Calculated properties

Task: estimate the r2SCAN meta-GGA result for Cu2GaAlS4 (I-42m).
Answer: refractive index for light polarized perpendicular to the c axis 2.534 and index of refraction for c-polarized light 2.626

Task: estimate the r2SCAN meta-GGA result for ZrRhP (Pnma).
Answer: mean on-site force constant Φ_ii of Zr 195 N/m, mean on-site force constant Φ_ii of Rh 160 N/m and mean on-site force constant Φ_ii of P 190 N/m

Task: estimate the r2SCAN meta-GGA result for TiAs (P63/mmc).
Answer: ħω_p 2.6 eV, rms Fermi velocity 0.31 ×10⁶ m/s, ω_log 22 meV, Allen–Dynes root-mean-square phonon frequency ω_2 26 meV, EPC constant λ × second moment of the phonon energy ⟨ω²⟩ 130 meV² and phonon energy ħω where cumulative λ(ω) reaches λ/2 26 meV

Q: What does r²SCAN+rVV10 give for rock salt neptunium monoselenide?
A: The formation energy from the elements is -1.7 eV atom⁻¹.

Task: estimate the HSE06 + SOC result for holes in ordered CdTe₀.₇₅S₀.₂₅ (Pmm2).
Answer: (S²σ/τ)_max at T = 300 K 5.5 ×10¹⁰ W/(m K² s), (S²σ/τ)_max at T = 600 K 14 ×10¹⁰ W/(m K² s) and (S²σ/τ)_max at T = 900 K 23 ×10¹⁰ W/(m K² s)

Q: What does r2SCAN meta-GGA give for CdZnGe₂As₄ (I-4)?
A: The Cd RMS displacement per axis at 298 K is 0.118 angstrom, the Zn RMS displacement per axis at 298 K is 0.114 angstrom, the Ge RMS displacement per axis at 298 K is 0.092 angstrom and the As RMS displacement per axis at 298 K is 0.095 angstrom.

Task: estimate the HSE06 + SOC result for electrons in Bi₃AsS₆ (P2₁/m).
Answer: S (900 K, doping 1e+18 cm⁻³) -486 uV/K, S (900 K, doping 1e+19 cm⁻³) -365 uV/K, S (900 K, doping 1e+20 cm⁻³) -172 uV/K and S (900 K, doping 1e+21 cm⁻³) -42 uV/K

Task: estimate the r2SCAN meta-GGA result for ordered Mg₀.₂₅Zn₀.₇₅O (Pmn2₁).
Answer: Mg RMS displacement per axis at 298 K 0.083 angstrom, Zn RMS displacement per axis at 298 K 0.086 angstrom and O RMS displacement per axis at 298 K 0.084 angstrom

Q: What does r²SCAN + SOC give for holes in LiHoO₂ (P2₁/c)?
A: The S (600 K, doping 1e+18 cm⁻³) is 809 uV/K, the S (600 K, doping 1e+19 cm⁻³) is 611 uV/K, the S (600 K, doping 1e+20 cm⁻³) is 412 uV/K and the S (600 K, doping 1e+21 cm⁻³) is 213 uV/K.

Task: estimate the r2SCAN meta-GGA result for pyrostilpnite silver orthothioantimonite.
Answer: static dielectric constant ε_0 15
Experimentally, Ag3SbS3 (pyrargyrite, R3c) has a static permittivity of 27 (300 K).

Task: estimate the HSE06 hybrid DFT result for LiErW₂O₈ (P2/c).
Answer: clamped-ion dielectric permittivity ε(∞) 3.89, n 1.97, linear birefringence 0.077, sub-bandgap reflectance 0.107 and electronic polarizability 16.8 Å³ per formula unit

Task: estimate the r2SCAN meta-GGA result for Ca₂AgGaF₈ (Cmmm) (remark: without LO-TO splitting).
Answer: highest-frequency Γ mode without LO–TO splitting 559 cm^-1